Simulation summary

## a-Al<sub>2</sub>O<sub>3</sub> slab with 7.2 surface OH per nm², reaction O-H* + Mo(NMe2)4 → O-Mo(NMe2)3* + HNMe2 (Mo(NMe2)4 = tetrakis(dimethylamido)molybdenum) at a full inhibitor layer of aniline (bound by aniline + OH* → C6H6N* + H2O; 4.5 per nm²), supercell area 1.11 nm², p<sub>gas</sub> = 10 Pa
transition-state theory on r2SCAN+rVV10 results
remark: not checked against measurements; from a constrained structure, not a true saddle; its electronic state is in doubt; one patch of a glass that a learned potential made; other bonds change too; the slab has a lower form; with estimated vibrations
lg(A/s⁻¹) for the forward reaction of the adsorbed reactant, T = 250 °C: 9.4
log10 of the rate constant from the adsorbed state in s⁻¹ at 250 °C: -95.7

## the reaction Hf(NH2)Cl3* → Hf(NH2)Cl2* + Cl* on Hf/N-terminated HfN(100)
harmonic transition-state theory on RPBE//rev-vdW-DF2 results
remark: the program warned about an electronic state
log₁₀ of the forward rate constant k<sub>f</sub> (s⁻¹) at 200 °C: 1.4
log₁₀ of the forward rate constant k<sub>f</sub> (s⁻¹) at 300 °C: 3.4
log₁₀ of the forward rate constant k<sub>f</sub> (s⁻¹) at 400 °C: 4.9
log10 k<sub>b</sub> (s⁻¹ per site, unit coverages) at 300 °C: 7.5

## CH<sub>2</sub>C(O)O* → CH<sub>2</sub>* + CO<sub>2</sub>* on Ni(111)
rev-vdW-DF2 results
remark: this method missed its lab check
forward activation barrier from the adsorbed reactant: 0.66 eV

## single silver adatom on suspended monolayer WS<sub>2</sub> (1H polytype) without defects, adsorbed state, 81-atom supercell of the sheet
r2SCAN+rVV10 results
HOMO energy referenced to vacuum at the atom-bearing face: -4.41 eV
ε<sub>LUMO</sub> relative to E<sub>vac</sub> on the atom's side: -3.93 eV

## bare amorphous InGaZnO4, C atom (in C2H5; bonded to 2 H and C, and to In of the surface) of reacted ZnEt2 (split into C2H5Zn (on O) and C2H5 (on In)), coverage 0.86 per nm²
PBEsol ΔSCF on r2SCAN+rVV10 geometries results
remark: its lab check passed, but had no case like this; one small patch, and a learned potential made the glass; other products may be lower
C 1s XPS peak position on a binding-energy scale zeroed at the adsorbate-free surface's vacuum level and calibrated with one measured line: 289.91 eV

## thermal ALD of TiAl on Al-terminated γ-TiAl(110) from TiCpCl3, then AlH3(N(CH3)3), doses: 10 Pa for 2 s then 100 Pa for 10 s, with 5 s purges
a mean-field microkinetic model on optB88-vdW//rev-vdW-DF2 (worse than guessing on published processes) results
remark: this model missed its lab check; the model has no sink for the precursor's carbon, so any that stays limits growth; the cycles deposit an excess of the co-reactant's metal; the co-reactant alone keeps depositing its own metal
net growth per cycle (GPC) of Al at 300 °C: 42 atoms/nm²
net growth per cycle (GPC) of Ti at 300 °C: 0.00 atoms/nm²
net growth per cycle (GPC) of Al at 400 °C: 2000 atoms/nm²
net growth per cycle (GPC) of Ti at 400 °C: 0.00 atoms/nm²

## gas-phase reaction BHF2 → BF2 + H
a collision-limit estimate on r2SCAN-D4//PBE0-D3(BJ) results
remark: not checked against measurements
log10 of the upper limit to the high-pressure-limit rate constant (s⁻¹) at 200 °C: -30.9
log10 of the upper limit to the high-pressure-limit rate constant (s⁻¹) at 300 °C: -22.6
log10 of the upper limit to the high-pressure-limit rate constant (s⁻¹) at 400 °C: -16.7

## 3C-SiC (F-43m), Pt-for-C substitution, +2 charge state, 1 × 10²⁰ defects per cm³, excluding phonon scattering by free carriers
r2SCAN + T-matrix and Boltzmann transport results
remark: this method missed its lab check on dopants that give free carriers; the defect's scattering is probably a little low
average rate of phonon scattering by defects at 2 THz: 14 ns⁻¹
average rate of phonon scattering by defects at 3 THz: 560 ns⁻¹
average rate of phonon scattering by defects at 4 THz: 40 ns⁻¹
average rate of phonon scattering by defects at 6 THz: 37 ns⁻¹
average rate of phonon scattering by defects at 8 THz: 96 ns⁻¹
average rate of phonon scattering by defects at 12 THz: 110 ns⁻¹

## the gas-phase reaction Si(CH3)2(N(CH3)2)2 + SiH(OSiH3)3 → Si(CH3)2(N(CH3)2)(Si(OSiH3)3) + HN(CH3)2, second reactant: a molecular model of a hydride; surface modeled: silica
ωB97X-D3(BJ) results
Si–N bond distance (reacting bond, first reactant): 1.73 Å
Mayer bond order of the first reactant's reacting silicon–nitrogen bond: 1.09
Si Hirshfeld charge (first reactant): 0.43 e
H–Si interatomic distance for the bond undergoing reaction in the second reactant: 1.47 Å
H-Si Mayer BO (reacting bond, reactant 2): 0.97

## orthorhombic GeSe, C at an interstitial site
DD-RSH-CAM results
remark: a charge may not be stable; a lower state may be missing; this method missed its lab check
transition level ε(+2/+1) measured from the VBM: 0.26 eV
transition level ε(+2/+1) measured down from the CBM: 1.03 eV

## In3AlAs4 (P-43m), Fe on In's site, an ordered alloy
DFT-HSE06 results
remark: this method missed its lab check on levels
zero-phonon line (ZPL) for electron capture at q = 0: 0.62 eV
lattice relaxation energy for electron capture by the 0 charge state: 0.12 eV
mean phonon energy E<sub>ph</sub> for capture of an electron by the 0 charge state: 29 meV
lower bound to the Huang-Rhys S factor for electron capture at a centre in charge state 0: 4.2
configuration-coordinate crossing-point barrier for electron capture by the 0 charge state: 0.51 eV
PL peak position for radiative electron capture by the 0 charge state: 0.50 eV

## L12 ScIr<sub>3</sub>, (111) single crystal, transport along [10-1], fully diffuse surface scattering (p = 0)
r2SCAN + a Boltzmann size-effect model results
remark: not checked against measurements; its bulk resistivity comes from a calculation that missed its lab check
resistivity of a 5 nm wide square wire at 295 K: 34.4 micro-ohm cm
resistivity of a 10 nm wide square wire at 295 K: 27.7 micro-ohm cm
resistivity of a 20 nm wide square wire at 295 K: 24.4 micro-ohm cm